With GGA-PBEsol, we obtain for a (0001)-oriented surface of corundum-type In2O3 [R-3c] (7.2 Å slab) a conduction band minimum below the vacuum level of 5.17 eV. When In2O3 (Ia-3) is measured, the electron affinity is 4.45 eV.

Calculations on a (110) film of BeP2Sn (≈10-Å-thick layer with the outermost P substituted by As, indices in the ordered crystal's lattice basis) with r²SCAN yield a conduction band minimum below the vacuum level of 4.56 eV.

Calculations on a (11-20)-oriented surface of OSSr2 [R-3m] (3.9 Å slab) with GGA-PBEsol yield a conduction band minimum below the vacuum level of 1.86 eV.

Calculations on a (10-10)-oriented surface of cadmoselite (CdSe) (3.7 Å slab) with GGA-PBEsol yield a conduction band minimum below the vacuum level of 3.89 eV. Measurements on CdSe (P63mc) find an electron affinity of 4.95 eV (approximate value).